Calculated properties

PtAl in P213, no. 198, freestanding [100]-oriented nanowire, 0.95 nm in diameter,, 24 atoms per repeat, as Al12Pt12
functional: r2SCAN meta-GGA
remark: this method missed its lab check on elements' work functions
work function: 4.71 eV